Simulation summary

Compound & System & Method & Remark & Result \\
\hline
Cl-adsorbed InP(110) (θ = 5.4 Cl/nm², initially adsorbate-free surface) & in-plane supercell area: 1.47 nm2 & r²SCAN+rVV10 & a rebuilt layer, which a real surface needn't reach & mean Bader charge before the modification (surface P bonded to 1 Cl of the added atoms) -0.82 e; mean Bader charge after the modification (surface P bonded to 1 Cl of the added atoms) 0.26 e \\
hydroxylated rutile SnO2(110), with 4.7 terminal OH and 4.7 bridging OH per nm², after replacing 7.0 OH per nm² by Cl & in-plane supercell area: 1.29 nm2 & r²SCAN+rVV10 & sensitive to the slab's thickness & mean Bader charge before the modification (surface Sn bonded to 1 Cl of the added atoms) 2.61 e; mean Bader charge after the modification (surface Sn bonded to 1 Cl of the added atoms) 2.54 e; mean length of the intact back bonds to O before the modification (surface Sn bonded to 1 Cl of the added atoms) 2.069 Å; mean length of the intact back bonds to O after the modification (surface Sn bonded to 1 Cl of the added atoms) 2.061 Å \\
surface-fluorinated wurtzite ZnO(0001) bearing 5.6 × 10¹⁴ bridging F/cm², after adsorption of 5.5 × 10¹⁴ HF molecules/cm² & in-plane supercell area: 1.08 nm2 & r²SCAN+rVV10 & a rebuilt layer, which a real surface needn't reach; the polar slab has an unscreened field & mean Bader charge before the modification (lifted surface O bonded to 1 H of the added atoms) -1.29 e; mean Bader charge after the modification (lifted surface O bonded to 1 H of the added atoms) -1.22 e; mean length of the intact back bonds to Zn before the modification (lifted surface O bonded to 1 H of the added atoms) 1.954 Å; mean length of the intact back bonds to Zn after the modification (lifted surface O bonded to 1 H of the added atoms) 2.081 Å \\
S-adsorbed NiAl(110) (θ = 8.7 S/nm², initially adsorbate-free surface) & in-plane supercell area: 0.92 nm2 & r²SCAN+rVV10 & a rebuilt layer, which a real surface needn't reach & mean Bader charge before the modification (lifted surface Al bonded to 3 S of the added atoms) 1.51 e; mean Bader charge after the modification (lifted surface Al bonded to 3 S of the added atoms) 2.26 e; mean length of the intact back bonds to Ni before the modification (lifted surface Al bonded to 3 S of the added atoms) 2.482 Å; mean length of the intact back bonds to Ni after the modification (lifted surface Al bonded to 3 S of the added atoms) 2.603 Å \\
initially clean amorphous InGaZnO$_{4}$ with 1.7 O atoms per nm² each replaced by 2 Br & in-plane supercell area: 1.16 nm2 & r²SCAN+rVV10 & one patch of a glass that a learned potential made & mean Bader charge before the modification (surface Zn bonded to 1 Br of the added atoms) 1.29 e; mean Bader charge after the modification (surface Zn bonded to 1 Br of the added atoms) 1.25 e; mean length of the intact back bonds to O before the modification (surface Zn bonded to 1 Br of the added atoms) 1.950 Å; mean length of the intact back bonds to O after the modification (surface Zn bonded to 1 Br of the added atoms) 1.949 Å \\
a rearranged form of bare monoclinic HfO2(001), after adsorbing 0.9 HF per nm² & 1.05 nm² cell & r²SCAN+rVV10 & - & mean Bader charge before the modification (surface O bonded to 1 H of the added atoms) -1.29 e; mean Bader charge after the modification (surface O bonded to 1 H of the added atoms) -1.33 e; mean length of the intact back bonds to Hf before the modification (surface O bonded to 1 H of the added atoms) 1.980 Å; mean length of the intact back bonds to Hf after the modification (surface O bonded to 1 H of the added atoms) 2.126 Å \\
initially bare TiN(100), after replacing 1.4 N per nm² by 3 Cl each & 0.71 nm² cell & r²SCAN+rVV10 & - & mean Bader charge before the modification (surface Ti bonded to 1 Cl of the added atoms) 1.84 e; mean Bader charge after the modification (surface Ti bonded to 1 Cl of the added atoms) 1.83 e; mean length of the intact back bonds to N before the modification (surface Ti bonded to 1 Cl of the added atoms) 2.088 Å; mean length of the intact back bonds to N after the modification (surface Ti bonded to 1 Cl of the added atoms) 2.090 Å \\
initially bare Si0.5Ge0.5(100), with buckled dimers (p(2×2)), after adsorbing 0.8 HF per nm² & in-plane supercell area: 1.23 nm2 & r²SCAN+rVV10 & one random arrangement of the alloy & mean Bader charge before the modification (surface Ge bonded to 1 H of the added atoms) 0.02 e; mean Bader charge after the modification (surface Ge bonded to 1 H of the added atoms) 0.16 e; mean length of the intact back bonds to Ge, Si before the modification (surface Ge bonded to 1 H of the added atoms) 2.486 Å; mean length of the intact back bonds to Ge, Si after the modification (surface Ge bonded to 1 H of the added atoms) 2.438 Å \\